Simulation summary

According to r2SCAN, the (001) surface of BaPdGe in P213 (13.5 Å film) has a density of states within about 0.2 eV of the Fermi level of 0.487 states/eV per atom.

According to SOGGA, LiLuSeS in P1 has a hole mass (harmonic mean over directions) of 0.610 m_e and an energy of mixing from LiLuS2 and LiLuSe2 in the R-3m structure of 6.263 meV/atom.

According to r2SCAN, the (110) surface of LiPdH in P4/mmm (21.4 Å film) has a work function of 3.32 eV.

At the PET-OMat-S (machine-learned potential) level, the (111) Fe3Sn surface in Pm-3m (4.3 Å thin film) shows a surface energy of 1.20 J/m².

According to PBEsol, Sr2PtAuAl12 in I4/mmm has a formation energy of -0.40 eV per atom.

At the r2SCAN level, CaLa2Pd in Pnma shows a density of states within about 0.4 eV of the Fermi level of 1.055 states/eV per atom.

According to LDA, Mn4VFeGe2N2 in I422 has a largest spin moment on one atom of 1.921 μB.

At the HSE06 level, the (001) Nb2Mo3Si10 surface in Fmmm (11.4 Å thin film) shows a work function of 3.75 eV.

At the r2SCAN level, the (100) Ti4CO5 surface in C2/m (6.1 Å thin film) shows a theoretical band gap of 0.00 eV.

According to r2SCANh, the neutral S vacancy (V_S) (site 1 of 5) in Sn2Pt2S7Te in Cm (supercell of 24 atoms) has a theoretical widest gap near the Fermi level of 0.949 eV and a theoretical gap between filled and empty levels of 0.949 eV.

According to PBEsol, the neutral O vacancy (V_O) (next to 2 Ru) in Ba3Ru2ZnO9 in P-3m1 (supercell of 30 atoms) (remark: doubtful: the average over energy may be far from the value at the Fermi level itself, and can even change the other way) has a density of states within about 0.4 eV of the Fermi level of 0.670 states/eV per atom.

At the SevenNet-l3i5 (machine-learned potential) level, CaAgO2 in C2/m shows a formation energy of -1.55 eV per atom.

According to PET-OMat-S (machine-learned potential), a Ge-on-Ga substitution (Ge_Ga) in CaScGa in P4/nmm (1 of 8 replaced) has a substitution energy of -0.77 eV.

At the PBEsol level, the (110) Ni3Fe surface in P4/mmm (5.2 Å thin film) shows a mean distance to the nearest neighbour of 2.422 Å, a distance between the film's outermost nuclei of 3.554 Å and a shortest distance between two atoms of 2.409 Å.

At the HSE06 level, a neutral Cs-on-Rb antisite defect (Cs_Rb) in CsRbTl2I4 in P2/m (supercell of 32 atoms) shows a theoretical widest gap near the Fermi level of 3.766 eV and a theoretical gap between filled and empty levels of 3.766 eV.

At the HSE06 level, La4PtSeTeS in Imma shows a density of states within about 0.4 eV of the Fermi level of 0.536 states/eV per atom.

According to r2SCAN, Al4NPAs2 in I-42m has a bulk modulus of 102 GPa.

According to r2SCAN, the (100) CoAgAl2 surface in I-4m2 (5.5 Å thin film) has a work function of 4.50 eV.

According to PBEsol, FeCo5Pd2 in P3m1 has a density of states within about 0.2 eV of the Fermi level of 0.947 states/eV per atom, a spin polarisation near the Fermi level of -57.58 %, a shear modulus (Hill average) of 61.20 GPa, a Young's modulus (Hill average) of 168.1 GPa, an elastic constant C11 of 356.6 GPa and an elastic constant C12 of 184.5 GPa.

According to HSE06, the neutral Zn vacancy (V_Zn) (next to 3 Pd and 9 Zn) in PdZn5 in P-62m (36-site supercell, μ_Pd at the Pd-rich limit) (remark: doubtful: it includes the strain energy of another functional's geometry) has a formation energy of 0.60 eV.

According to HSE06, the neutral In vacancy (V_In) (next to 4 P) in In2Ga4P5Sb in Cm (supercell of 36 atoms) has a theoretical gap between filled and empty levels of 0.000 eV.

According to PBEsol, Fe2CuAl3 in P4/mmm has a lowest optical phonon at the zone centre (negative if imaginary) of 151.0 cm⁻¹.

According to HSE06, a (10-10) film of AuGa (about 10 Å thick, with In for the outermost Ga) has a theoretical band gap of 0.00 eV.

At the HSE06 level, the (001) surface of TiTaSb in I4/mmm (21.4 Å film) shows a theoretical band gap of 0.00 eV.